At the r²SCAN level, YCo4Sn6 (space group I-42m, No. 121) shows a min. optical phonon freq. at Γ (imag. as negative) of 61.20 cm-1. According to MEAM (force field), V7Pt (space group I4/mmm, No. 139) has a min. optical phonon freq. at Γ (imag. as negative) of 124.8 cm-1.